Simulation summary

According to LAK, ScRhSi2 (No. 62) (r2SCAN structure, axes b < a < c) has a mean Fermi velocity of 5.24 ×10⁵ m/s.

According to DFT-PBEsol, IrTe2 (No. 12) (r2SCAN structure, axes b < c < a) has a mean Fermi velocity of 5.02 ×10⁵ m/s.

At the r2SCAN with spin–orbit coupling level, ordered Mg0.5Zn0.5Ag (No. 225) (r2SCAN structure) shows a mean Fermi velocity of 14.3 ×10⁵ m/s.

At the DFT-HSE06 level, CaPdCd2 (No. 62) (r2SCAN structure, axes c < a < b) shows a mean Fermi velocity of 6.84 ×10⁵ m/s.

According to r2SCAN with spin–orbit coupling, ReGe2 (No. 12) (r2SCAN structure, axes b < c < a) has a mean Fermi velocity of 2.43 ×10⁵ m/s.

According to DFT-HSE06, Zr5Pb3Sn (P63/mcm) (r2SCAN structure) has a mean Fermi velocity of 4.58 ×10⁵ m/s.

At the DFT-r2SCAN level, Y2Au2Sn (No. 136) (r2SCAN structure) shows a mean Fermi velocity of 5.87 ×10⁵ m/s.

According to DFT-r2SCAN, La3Ir2 (R-3) (r2SCAN structure) (remark: the structure isn't fully relaxed) has a mean Fermi velocity of 2.76 ×10⁵ m/s.

At the DFT-r2SCAN level, LuAlSi (No. 63) (r2SCAN structure, axes a < c < b) shows a mean Fermi velocity of 7.75 ×10⁵ m/s.

According to DFT-HSE06, bcc Ba (r2SCAN structure) (remark: the structure isn't fully relaxed) has a mean Fermi velocity of 4.77 ×10⁵ m/s.

According to DFT-r2SCAN, Li2Sb (No. 190) (r2SCAN structure) has a mean Fermi velocity of 9.59 ×10⁵ m/s.

According to DFT-HSE06, BaTl2 (No. 194) (r2SCAN structure) has a mean Fermi velocity of 7.46 ×10⁵ m/s.